* MgZnO2 (space group No. 156), wavelength: 589: HSE06 with independent particles α_HSE06(589 nm) 0 per μm, HSE06 high-frequency dielectric constant in the independent-particle approximation 3.01, Abbe number from the HSE06 band structure 27.2
* ZnAl4As4Se (space group R3m), wavelength: 589: HSE06 with independent particles α_HSE06(589 nm) 0 per μm, HSE06 high-frequency dielectric constant in the independent-particle approximation 7.36
* NiPdF6 (space group No. 148), wavelength: 589: HSE06 with independent particles α_HSE06(589 nm) 0 per μm, HSE06 high-frequency dielectric constant in the independent-particle approximation 3.46, Abbe number from the HSE06 band structure 12.3
* Ti2Si2O7 (space group No. 12), wavelength: 589: HSE06 with independent particles α_HSE06(589 nm) 0 per μm, HSE06 high-frequency dielectric constant in the independent-particle approximation 3.21, Abbe number from the HSE06 band structure 36.9
* β-Ga2O3 (space group C2/m), wavelength: 589: HSE06 with independent particles α_HSE06(589 nm) 0 per μm, HSE06 high-frequency dielectric constant in the independent-particle approximation 3.35, Abbe number from the HSE06 band structure 44.6; vs measured: electronic permittivity 3.7 (square of refractive index)